Computed values

[HSE06 on r2SCAN geometries] reduced-density amorphous InGaZnO4 (ρ = 5.53 g cm⁻³), 24 Zn atoms, melt-quench model no. 4, without defects (remark: such values missed their lab check; a learned potential made the glass): mean size of the quadrupole coupling C_Q of ⁶⁷Zn (over all) = 23.9 MHz, mean size of the quadrupole coupling C_Q of ⁶⁷Zn (over the 22 bonded to 4 O) = 24.4 MHz